Calculated properties

According to HSE, Ti4Pt4AlInSb2 (space group I-4) has a calculated E_gap of 1.38 eV.

At the GGA-PBEsol level, TiPd2Cd (space group P4/mmm) shows a calculated E_gap of 0.00 eV.

At the TM level, the (111) surface of PdIn2 (space group Fm-3m) (11.0 Å film) shows a calculated E_gap of 0.00 eV.

At the r²SCAN level, the (010) surface plane of CdZnS2 (space group Pmc2_1) (film thickness 13.8 Å) shows a calculated E_gap of 2.19 eV.

At the HISS level, HfPt2O6 (space group P-31m) shows a calculated E_gap of 4.20 eV.

At the HSE level, a (010) film of Ba3IrO6 (film thickness ~12 Å, plane indexed on the ordered lattice, Se replacing the outermost O atoms) (remark: doubtful) shows a calculated E_gap of 0.21 eV.

At the HSE12 level, a (110) film of iron tetraphosphide (FeP4) (roughly 9 Å in thickness, outermost P sites occupied by Sb) shows a calculated E_gap of 1.54 eV.

According to HSEsol, EuCdPb (space group P63mc) has a calculated E_gap of 0.00 eV.

At the HSE level, the (10-11) surface plane of titanium (Ti) (space group P6/mmm) (film thickness 15.9 Å) shows a calculated E_gap of 0.00 eV. Experiment gives bulk Ti (P63/mmc) a band gap of 0 eV (a metal, no gap).

At the GGA-PBEsol level, MgAg2SiS4 (space group I-42m) shows a calculated E_gap of 1.47 eV.

At the HSE level, V2Mo (space group I4/mmm) shows a calculated E_gap of 0.00 eV.

According to HSE, the (11-20) surface plane of CdAl4As4Se (space group R3m) (film thickness 4.0 Å) has a calculated E_gap of 2.80 eV.

According to HISS, a (110) film of Pd8Te (film thickness ~12 Å) has a calculated E_gap of 0.00 eV.

At the GGA-PBEsol level, MnCo2Al (space group Fm-3m) shows a calculated E_gap of 0.00 eV.

According to PBEsol+DMFT, Cr5MnRh6 (space group Cmmm) (remark: not the ground state) has a calculated E_gap of 0.00 eV.

According to HISS+SOC, Rb2MgHF3 (space group Immm) has a calculated E_gap of 6.58 eV.